Calculated properties

When the gas-phase ligand exchange WH2Cp2 + TiCl4 → WHCp2Cl + TiHCl3 is calculated with ωB97X-D3(BJ), the W–H bond distance (reacting bond, first reactant) is 1.70 angstrom, the Mayer bond order of the reacting W-H bond in the first reactant is 0.90, the Hirshfeld charge of W in the first reactant is 0.17 e, the length of the reacting Ti–Cl bond in the second reactant is 2.16 angstrom, the Ti–Cl Mayer bond order in the second reactant (reacting bond) is 1.20 and the Ti Hirshfeld charge (reactant 2) is 0.42 e.

When WHF₅ + BH₃ → WH₂F₄ + BH₂F (gas-phase ligand exchange) is calculated with ωB97X-D3(BJ), the interatomic distance R(W-H) of the newly created bond in the first product is 1.67 angstrom, the Mayer bond index for the W-H bond formed in the first product is 0.94, the Hirshfeld charge of W in the first product is 0.83 e, the length of the newly formed B–F bond in the second product is 1.32 angstrom, the B–F Mayer bond order in the second product (new bond) is 1.21 and the q(B) (Hirshfeld, second product) is 0.26 e.

We ran ωB97X-D3(BJ) on the gas-phase ligand exchange W((CH3)3CN)2(N(CH3)2)2 + AlH3 → WH((CH3)3CN)2(N(CH3)2) + AlH2(N(CH3)2) and found that its interatomic distance R(W-H) of the newly created bond in the first product is 1.73 angstrom, its Mayer bond index for the W-H bond formed in the first product is 0.99, its Hirshfeld charge of W in the first product is 0.55 e, its length of the newly formed Al–N bond in the second product is 1.77 angstrom, its Al–N Mayer bond order in the second product (new bond) is 1.20 and its q(Al) (Hirshfeld, second product) is 0.49 e.

When the reactant complex of the gas-phase protolysis WHCp2(OH) + H2O → WCp2(OH)2 + H2 (spin multiplicity 1) is calculated with ωB97X-D3(BJ), the W-H internuclear distance for the bond broken in going from reactants to products is 1.70 angstrom, the Mayer bond order of the reaction's scissile W–H bond is 0.90, the H-O internuclear distance for the bond broken in going from reactants to products is 0.99 angstrom, the Mayer bond order of the reaction's scissile H–O bond is 0.96, the W–O distance (bond formed in the reaction) is 3.88 angstrom and the MBO of the W–O bond that forms in the reaction is 0.03.